Calculated properties

crystal & symmetry & system & functional & remark & result \\
\hline
orthorhombic ordered TaW$_{0.5}$Mo$_{0.5}$C$_2$ & Amm2, no. 38 & +3% isotropic strain within the (010) plane & r2SCAN & - & density of electronic states g(E) within roughly 0.2 eV on either side of the Fermi level 0.595 states/eV per atom; mean biaxial stress (tension positive) 19.77 GPa \\
hexagonal NbZrS$_2$Te$_2$ & P$\bar{6}$m2, no. 187 & - & optB88-vdW & - & density of electronic states g(E) within roughly 0.2 eV on either side of the Fermi level 0.972 states/eV per atom \\
rhombohedral ordered IrGe$_{0.25}$Si$_{0.75}$ & R3, no. 146 & - & LDA & doubtful & density of electronic states g(E) within roughly 0.2 eV on either side of the Fermi level 0.096 states/eV per atom \\
hexagonal Zr$_6$NiTe$_2$ & P$\bar{6}$2m, no. 189 & - & LDA & - & density of electronic states g(E) within roughly 0.2 eV on either side of the Fermi level 0.610 states/eV per atom \\